Compound	Space group	Theory	Volume per atom [Å3/atom]
BaRhCu2	R-3m, rhombohedral	MACE-MPA-0 (machine-learned potential)	22.6